Crystal & Symmetry & Method & V/N [Å³ per atom] \\
\hline
LiSmGe & P-62m & DFT (r2SCAN) & 21.6 \\
Ca$_4$MnN$_4$ & Pnma & DFT (r2SCAN) & 16.3 \\